First-principles data

LuCu$_2$ in Imma, (011)-oriented single crystal, current direction [100], completely diffuse boundary scattering at the surfaces
functional: r2SCAN + a Boltzmann size-effect model
remark: not checked against measurements; its bulk resistivity comes from a calculation that missed its lab check
thin-film resistivity at 295 K and 5 nm thickness: 17.8 μΩ-cm
thin-film resistivity at 295 K and 10 nm thickness: 15.3 μΩ-cm
thin-film resistivity at 295 K and 20 nm thickness: 14.0 μΩ-cm